formula & method & remark & activation barrier relative to the adsorbed reactant [eV] \\
\hline
reaction Mo((CH3)3CN)* → Mo* + (CH3)3CN* on Mo/N-terminated β-Mo2N(001) & RPBE//rev-vdW-DF2 & the program warned about an electronic state; the barrier may be too low, as DFT didn't follow the whole path & 0.93 \\